DFT results

Compound, Symmetry, System, Method, Remark, Result
Ag2HgBi intermetallic, "F-43m, no. 216", -, revPBE, -, "near-Fermi-level density of states (DOS, window half-width ≈ 0.2 eV) 0.640 states/eV per atom; average electron speed at the Fermi level 7.506 10⁵ m/s"
IrPt intermetallic, "R-3m, no. 166", -, DFT (PBEsol), -, "near-Fermi-level density of states (DOS, window half-width ≈ 0.2 eV) 1.308 states/eV per atom; average electron speed at the Fermi level 4.905 10⁵ m/s; energy difference ΔE with respect to the Cmmm phase -143.6 meV/atom"
Co3PdSi4, R3, on the lattice of Co3NiSi4, DFT (PBE), -, "near-Fermi-level density of states (DOS, window half-width ≈ 0.2 eV) 0.406 states/eV per atom"
LiPt2Sn intermetallic, "P63/mmc, no. 194", "biaxial ε∥ = +1.5%, (0001) plane", DFT (PBE), doubtful, "near-Fermi-level density of states (DOS, window half-width ≈ 0.2 eV) 0.402 states/eV per atom; strain-induced change in total energy 5.248 meV/atom"